Ru(C2H5)Cp(CO)2 adsorbed on Ru(10-15) precovered with 4.1 C2H5 per nm², 1.69 nm² cell / rev-vdW-DF2 / max. C-C bond length (adsorbate) 1.53 Å / longest intra-adsorbate C-O bond length 1.25 Å
Ni(iPr-amd)2 adsorbed on Al/Ni-terminated NiAl(110) precovered with 4.9 C2H5 per nm², 1.64 nm² cell, iPr-amd: N,N'-diisopropylacetamidinate / rev-vdW-DF2 / max. C-C bond length (adsorbate) 1.54 Å / longest intra-adsorbate Ni-N bond length 1.95 Å / longest intra-adsorbate C-N bond length 1.46 Å
Rh(EtCp)(chd) adsorbed on Rh(111) precovered with 7.6 O per nm², 1.57 nm² cell, chd: 1,3-cyclohexadiene / rev-vdW-DF2 (remark: the layer rearranges into a lower form than its reference; includes a transfer of charge that depends on the cell, and is probably overstated; the layer has a lower arrangement that the search missed; the search may have missed a lower arrangement of the layer) / max. C-C bond length (adsorbate) 1.55 Å / longest intra-adsorbate Rh-C bond length 2.27 Å
Hf(cyclo[CCHCHCHCH])(CH3)2Cp adsorbed on Si-terminated HfSi(210) (axes b < c < a) / rev-vdW-DF2 (remark: an adsorbate's ring lies on the surface, and has nearly left its metal) / max. C-C bond length (adsorbate) 1.46 Å
cyclo[CH(SiH)CHCHCHCH]* on Si/Ti-terminated Ti5Si3(0001) / rev-vdW-DF2 (remark: the program warned about an electronic state; some starts fell apart, so it may be short-lived) / max. C-C bond length (adsorbate) 1.52 Å
Zr(CH3C(CH2)CH3)CpCl2 adsorbed on Al-terminated D023-ZrAl3(110) / rev-vdW-DF2 (remark: a bond is so stretched that an adsorbate may be little more than its pieces; some starts fell apart, so it may be short-lived) / max. C-C bond length (adsorbate) 1.54 Å / longest intra-adsorbate Zr-C bond length 2.57 Å / d(Zr–Cl) in the adsorbate 2.66 Å